Calculated properties

Ge2Si5C (Pm)
functional: PET-MAD-S 1.6 (machine-learned potential)
enthalpy of formation: 0.3 eV atom⁻¹

Heusler FeCo2In (Fm-3m), +1.5% biaxial strain in the (001) plane
functional: DFT (PBE)
magnetic moment: 1.3 μB/atom

LuNbO4 (P-4m2), on the lattice of ScNbO4
functional: DFT (PBEsol)
nearest-neighbor distance averaged over all atoms: 2.050 Å
average Lu-site bond length (4 nearest neighbors): 2.104 Å

ThPd$_2$Si$_2$ (I4/mmm, No. 139), (001) plane strained biaxially by +1.6%
functional: SevenNet-l3i5 (machine-learned potential)
E$_{strained}$ − E$_{unstrained}$: 4.276 meV/atom
average in-plane stress (σ$_{xx}$ + σ$_{yy}$)/2 (tensile > 0): 2.292 GPa

BiSbTe3, sheet, -1% biaxial strain in its plane
functional: DFT (PBEsol)
orientationally averaged effective hole mass (harmonic average): 0.269 m₀
E$_{strained}$ − E$_{unstrained}$: 1.522 meV/atom
average in-plane stress σ$_{2D}$ (+ tensile, − compressive): -0.764 N/m

InSbSTe2 (R3m)
functional: DFT (PBEsol)
density of states within about 0.2 eV of the Fermi energy: 0.540 states/eV per atom

MoRu (R-3m, No. 166)
functional: PET-MAD-S 1.6 (machine-learned potential)
total energy with respect to the Amm2 structure: -14.08 meV/atom

MoSTe (R3m, No. 160), (0001) plane strained biaxially by -1.6%
functional: rev-vdW-DF2
remark: without LO-TO splitting
highest phonon wavenumber at q = 0 (without LO–TO splitting): 410 cm-1